DFT results

Calculations on rupture of the silicon–oxygen bond of the low-k organosilicate model compound Si(CH3)2F-OSiH3 by the F⁻ anion in an aqueous medium (associative attack at 1 molar etchant, with 3 more water molecules included explicitly) with DLPNO-CCSD(T)/CBS//B3LYP-D4 plus ωB97M-V/SMD solvation (remark: this method missed its lab check) yield a Gibbs free energy of association of the separated reactants into the reactant complex at 25 °C of 43.1 kJ mol⁻¹, a relative Gibbs energy of TS1 (Si-F formation, 25 °C, separated reactants taken as zero) of 54.6 kJ mol⁻¹, a Gibbs free energy of the intermediate (adduct) relative to the separated reactants at 25 °C of 41.0 kJ mol⁻¹, a Gibbs energy of the Si–O cleavage transition state (TS2) at 25 °C measured from the reactants at infinite separation of 76.3 kJ mol⁻¹ and a ΔG of the product complex vs. separated reactants (25 °C) of 52.6 kJ mol⁻¹.

Calculations on the reaction In (adatom) + Ga (top layer) → In (top layer) + Ga (adatom) (an adatom's exchange into the top layer) on GaN(11-20) clean surface (surface supercell of 1.14 nm²) with RPBE//r²SCAN+rVV10 (remark: not checked against measurements; its electronic state is in doubt) yield a reaction barrier of 2.05 eV and a reverse activation energy of 0.82 eV.

Calculations on a vacancy of Hf next to a vacancy of O in HfZrO4 (Pc) (polar orthorhombic phase, Hf and Zr in alternate (001) planes, charge -3, spin 1/2, on the O site with 2 Hf and 1 Zr at a mean 2.11 Å, about C1 symmetry, nucleus: Zr with 7 O at 2.04 to 2.28 Å, 3.55 Å from the atom with the most spin) with PBEsol on HSE06 geometries (remark: hardly checked against measurements for such a metal; much of the isotropic part may be the PAW potential's error; the isotropic part is numerically unsure by about 3 MHz; the orbital term is left out, and may be large; the isotropic part lacks core polarization) yield an a_iso(⁹¹Zr) of -16.5 MHz.

With LC-ωPBE-D3(BJ)/SMD//B3LYP-D4, we obtain for Ge–Si bond oxidation in Ge(SiH3)3-SiH3 (SiGe model cluster) by aqueous HO2⁻ (stepwise oxidation mechanism, 3 additional explicit waters, etchant concentration 1 mol/L) (remark: this method missed its lab check; the vibrations don't confirm a saddle; a lower path may exist; ωB97M-V's barriers for Ge and SiGe are far above those from measured etch rates) a ΔG‡(25 °C, largest rise from reactants or any earlier minimum) of 69.1 kJ mol⁻¹ and a per-bond log10 TST rate (rate in s⁻¹) for 1 M etchant at T = 25 °C of 0.7.

With PBEsol (partly with r²SCAN force constants) + T-matrix and Boltzmann transport, we obtain for a substitutional N impurity at the O site in α-Al2O3 (q = -1, n_def = 1 × 10²⁰ cm⁻³, no scattering by free carriers) (remark: the same calculation in r2SCAN missed its lab check on dopants that give free carriers; the defect's scattering is probably a little low) a mode-averaged phonon-defect scattering rate at ν = 2 THz of 0.025 ns⁻¹, a mode-averaged phonon-defect scattering rate at ν = 3 THz of 0.14 ns⁻¹, a mode-averaged phonon-defect scattering rate at ν = 4 THz of 0.57 ns⁻¹, a mode-averaged phonon-defect scattering rate at ν = 6 THz of 6.8 ns⁻¹, a mode-averaged phonon-defect scattering rate at ν = 8 THz of 28 ns⁻¹ and a mode-averaged phonon-defect scattering rate at ν = 12 THz of 72 ns⁻¹.

Calculations on the isolated neutral Zr–Rh diatomic system (lowest electronic state found, relative to the separated-atom limit) with scalar-relativistic Hartree-Fock (remark: not checked against measurements) yield an interaction energy ΔE_int at 0.3 Å of 10702.0 eV, an interaction energy ΔE_int at 0.35 Å of 7302.1 eV, an interaction energy ΔE_int at 0.4 Å of 5159.2 eV, an interaction energy ΔE_int at 0.45 Å of 3620.8 eV, an interaction energy ΔE_int at 0.5 Å of 2616.4 eV and an interaction energy ΔE_int at 0.6 Å of 1481.1 eV.

Calculations on the reaction CH3C(CH2)CHC(CH2)(CH3)O* → dmpd* + O* on Ru(10-15) (dmpd: 2,4-dimethylpentadienyl) with rev-vdW-DF2 (remark: not checked against measurements) yield a ΔEr (each adsorbed species calculated separately) of -1.84 eV.

With dielectric-dependent range-separated hybrid r²SCAN, we obtain for H_ad–Re_W complex, free-standing 2H-phase WSe2 single layer (remark: the same atoms are lower as another defect; such values missed their lab check) an acceptor ionization energy (-/0) of 2.46 eV, a transition level ε(-/0) measured down from the CBM of 0.12 eV and a charge-state transition energy E(0/-1) on the absolute vacuum scale of -3.31 eV.

With rev-vdW-DF2 on r²SCAN+rVV10 geometries, we obtain for one Re adatom on a free-standing one-layer h-BN sheet with a single B vacancy whose 3 rim atoms are O in place of the host atoms (remark: not checked against measurements; the top is a crossing of two electronic states; assumes that the spin changes freely) a cross-layer diffusion barrier from the global-minimum site of 1.85 eV.

With scalar-relativistic CCSD(T), we obtain for the isolated neutral S–Ni diatomic system (lowest electronic state found, relative to the separated-atom limit) (remark: not checked against measurements; less sure, as one determinant describes the pair poorly) an interaction energy ΔE_int at 0.6 Å of 492.6 eV and an interaction energy ΔE_int at 1.8 Å of -3.079 eV.

With r²SCAN+rVV10, we obtain for a short-circuited W(111)/wurtzite AlN(0001)/W(111) capacitor (tFE = 8 cation layers, W (bcc) strained to the FE, abrupt interfaces, single domain) (remark: not checked against measurements) an out-of-plane zero-field polarization of the structure at the film center, relative to the layered hexagonal phase of 134.4 μC/cm², a D at the film center of 133.9 μC/cm², an out-of-plane strain at the film centre with respect to bulk constrained to the same in-plane lattice of -0.1 % and a bulk ⟨Δz⟩ (mean out-of-plane polar cation–anion offset) of 0.59 Å.

With r²SCAN+rVV10//rev-vdW-DF2, we obtain for SiHI adsorbed on the (111) facet of NiSi2 with Si as the terminating layer (remark: the same calculation in rev-vdW-DF2 missed its lab check; some starts fell apart, so it may be short-lived) a formation energy relative to SiH4(g), HI(g) and H2(g) of -1.24 eV.

Calculations on a substitutional O impurity at the C site complexed with a substitutional O impurity at the C site in 4H-SiC (4H polytype, charge +2, C1 symmetry, atom: the defect's O with the shorter distance to its nearest Si, with 3 Si as neighbours) with PBEsol at r²SCAN's lattice yield an ωE (stiffest axis, all other atoms clamped) of 566 cm^-1.

Calculations on the reaction OH* + BuSH → SBu* + H2O (BuSH = butanethiol) on wurtzite ZnO(0001) surface hydroxylated with 5.6 OH/nm² at bridging sites (1.08 nm² periodic slab, gas held at 10 Pa) with transition-state theory on optB88-vdW//r²SCAN+rVV10 (remark: r2SCAN+rVV10 missed its lab check on sticking probabilities; an upper limit; no saddle was found; the polar slab has an unscreened field; with estimated vibrations) yield a log10 of the reaction probability at 250 °C of 0.0.

Calculations on perovskite SrHfO3 with 1 Mg for Hf and 2 Ta for Hf in 8 formula units (lowest arrangement found, stress-free, space group P-1, pseudocubic axes a ≤ b ≤ c, single domain at 0 K and fixed strain) with DFT-LDA (remark: the same calculation in r2SCAN+rVV10 missed its lab check) yield a smallest eigenvalue of the static dielectric tensor of 27.3, an intermediate principal static dielectric constant of 29.4 and a largest eigenvalue of the static dielectric tensor of 36.5.

With PBE0-D3(BJ)//ωB97X-D3(BJ), we obtain for the gas-phase dissociative ionization e⁻ + Co(CO)2(NO)(NCMe) → Co(CO)(NO)(NCMe)⁺ + CO + 2 e⁻ (NCMe: acetonitrile) (remark: not checked against measurements) an Eth (thermochemical, 0 K) of 7.65 eV.

Calculations on the aqueous reaction CH3C(O)OOH + SiH3(GeH3) → CH3COOH + SiH2(OH)(GeH3) (undissociated molecules at 1 mol/L in pure water, no explicit solvent) with ωB97M-V/C-PCM//B3LYP-D4 (remark: checked against only a few measurements) yield a ΔG of reaction (25 °C) of -406.1 kJ mol⁻¹.

Calculations on the gas-phase dissociative ionization e⁻ + NbOBr2 → NbOBr⁺ + Br + 2 e⁻ with ωB97M-V//ωB97X-D3(BJ) (remark: not checked against measurements) yield an Eth (thermochemical, 0 K) of 11.89 eV.

Calculations on a substitutional Ir impurity at the Ge site in zinc blende Ge0.5Si0.5 (#216) with HSE (remark: spin-orbit coupling matters here, and is left out; less sure for a partly filled d or f shell; not converged with the cell's size) yield a transition level ε(0/+) measured from the VBM of 0.31 eV, a donor ionization energy (0/+) of 0.79 eV, an acceptor ionization energy (-/0) of 0.71 eV and a transition level ε(-/0) measured down from the CBM of 0.38 eV.

Calculations on the Σ17 (223)[1-10] symmetric tilt grain boundary in rock-salt TiC with LAK + Landauer transport (remark: the same calculation in r2SCAN missed its lab check on pure metals' clean boundaries; a lower structure may exist) yield an AR of 11.1 fΩ m², a mean electron reflectivity of 78.7 % and an area-normalized Landauer conductance of 0.07120 ×10¹⁵ S/m².

With RPBE//rev-vdW-DF2, we obtain for the reaction MoF6* + H* → MoF5* + HF* on Si-terminated tetragonal MoSi2(112) precovered with 7.3 H per nm² (A = 1.24 nm²) (remark: the surface itself rearranges; the layer rearranges into a higher form than its reference, and a lower one may exist; a ligand has nearly left the adsorbed molecule; a lower path, on which other bonds change too, may exist) an E_act vs. separately adsorbed reactants of 2.01 eV.

Calculations on C at an interstitial site in Ru2Si (#62) with GGA-PBEsol (remark: not checked against measurements) yield a ΔEf relative to the most stable C site (Ru-rich limit set by E_f = 0 for a native defect) of 0.00 eV, a ΔEf relative to the most stable C site (Si-rich limit set by E_f = 0 for a native defect) of 0.00 eV and a relative formation energy of C (most stable site = 0) at chemical potentials midway between the two limits of 0.00 eV.

With r²SCAN+rVV10//rev-vdW-DF2, we obtain for Ni(dmap) adsorbed on Ni(111) (dmap: 1-dimethylamino-2-propoxide) (remark: the same calculation in rev-vdW-DF2 missed its lab check) an E_form (ref. Ni(s), CH4(g), H2O(g), NH3(g), H2(g)) of 4.16 eV.

With HSE, we obtain for F interstitial in 1:3:6 (In:Ga:Zn) amorphous In-Ga-Zn oxide (fluoride site at q = -1, bond lengths F–Ga 1.99 Å and F–Zn 2.00 Å, EF at the CBM, referenced to ½F2) (remark: a learned potential made the glass; not checked against measurements; one site in one model) a defect formation energy E^f[X^q] for q = -1 of -3.31 eV.